Calculated properties

Compound  Space group  Case  Functional  Remark  Result  experiment
orthorhombic calcium metastannate (CaSnO3)  Imma, No. 74  -  r2SCAN meta-GGA  -  dimensionless Fröhlich coupling strength for electrons 2.40; electron-polaron binding energy E_b 123 meV; polaron effective mass m*_p (electron) 0.62 m_e; Fröhlich electron-phonon coupling parameter for holes 5.89; mean LO phonon frequency ω_LO 50 meV  -
orthorhombic IrSbS  Pca2_1, No. 29  -  r2SCAN meta-GGA  -  static dielectric constant 18.4  -
RbNdS2  R-3m  -  r²SCAN+rVV10  -  vibrational contribution to the free energy at 50 K 28 meV/atom; vibrational contribution to the free energy at 100 K 23 meV/atom; vibrational contribution to the free energy at 200 K 1 meV/atom; vibrational contribution to the free energy at 298 K -31 meV/atom; vibrational contribution to the free energy at 600 K -175 meV/atom; vibrational contribution to the free energy at 1000 K -425 meV/atom  -
tetragonal MnAl2Te4  I-4, No. 82  -  r²SCAN+rVV10  -  maximum phonon wavenumber 340 cm^-1; maximum longitudinal phonon frequency at the Gamma point 334 cm^-1; phonon band center 160 cm^-1; Debye temp. (from avg. phonon frequency) 307 K; largest phonon band gap 68 cm^-1; phonon zero-point energy E_ZP 29.7 meV/atom  -
trigonal mercury(II) telluride (HgTe)  P3_221, No. 154  -  HSE06 with spin–orbit coupling  -  Seebeck coefficient at zero doping and T = 600 K -498 μV K⁻¹; Seebeck coefficient at zero doping and T = 900 K -354 μV K⁻¹  -
BiMgRuO6  P-31c  -  r2SCAN meta-GGA  -  O c-axis RMS displacement at 298 K 0.082 Å; rms thermal displacement of O atoms normal to the c axis at 298 K 0.080 Å  -
hexagonal BaAu2  P6/mmm, No. 191  p-type conduction  r²SCAN with spin–orbit coupling  The undoped crystal's own electrons and holes change the coefficient by 10 μV/K or more up to 10²¹ per cm³ at 300 K, up to 10²¹ at 600 K and up to 10²¹ at 900 K, and the second set's often at heavier doping and lower temperature too. Those values, of which some even have their sign reversed, hang on the overlap, and on giving electrons and holes the same relaxation time. r2SCAN can close a real gap. HSE06 gives these bands no gap  300 K Seebeck coefficient when doped to 1e+18 carriers per cubic centimeter -7 μV K⁻¹; 300 K Seebeck coefficient when doped to 1e+19 carriers per cubic centimeter -7 μV K⁻¹; 300 K Seebeck coefficient when doped to 1e+20 carriers per cubic centimeter -7 μV K⁻¹; 300 K Seebeck coefficient when doped to 1e+21 carriers per cubic centimeter -6 μV K⁻¹  -
monoclinic dilead oxide sulfate (Pb2O(SO4))  C2/m, No. 12  -  r2SCAN meta-GGA  -  formation energy from the elements -1.52 eV atom⁻¹  formation enthalpy = -1182 kJ/mol (lanarkite, 298 K)
triclinic MnP2O7  P-1, No. 2  at 300 kelvin  r²SCAN+U  -  third- to second-order force ratio F_3/F_2 in percent at classical thermal displacements 13; four-phonon percentage of the total scattering rate of heat-carrying phonons 19; percentage of κ_lat carried by phonon coherences 5  -
monoclinic BaSn2F6  C2/c, No. 15  electron carriers  HSE06 with spin–orbit coupling  -  300 K Seebeck coefficient when doped to 1e+18 carriers per cubic centimeter -639 μV K⁻¹; 300 K Seebeck coefficient when doped to 1e+19 carriers per cubic centimeter -441 μV K⁻¹; 300 K Seebeck coefficient when doped to 1e+20 carriers per cubic centimeter -248 μV K⁻¹; 300 K Seebeck coefficient when doped to 1e+21 carriers per cubic centimeter -81 μV K⁻¹  -
hexagonal Sc2O2Se  P6_3/mmc, No. 194  -  r2SCAN meta-GGA  -  maximum phonon wavenumber 629 cm^-1; phonon band center 305 cm^-1; Debye temp. (from avg. phonon frequency) 585 K; largest phonon band gap 0 cm^-1; phonon zero-point energy E_ZP 56.7 meV/atom; specific isochoric heat capacity c_v at T = 298 K 0.510 J/g·K  -
rhombohedral RbYO2  R-3m, No. 166  -  r2SCAN meta-GGA  -  vibrational contribution to the free energy at 50 K 46 meV/atom; vibrational contribution to the free energy at 100 K 43 meV/atom; vibrational contribution to the free energy at 200 K 29 meV/atom; vibrational contribution to the free energy at 298 K 6 meV/atom; vibrational contribution to the free energy at 600 K -105 meV/atom; vibrational contribution to the free energy at 1000 K -310 meV/atom  -